Simulation summary

La3Cu [Pnma]
functional: BEEF-vdW
density of states N(E) averaged over approximately E$_F$ ± 0.4 eV: 1.409 states/eV per atom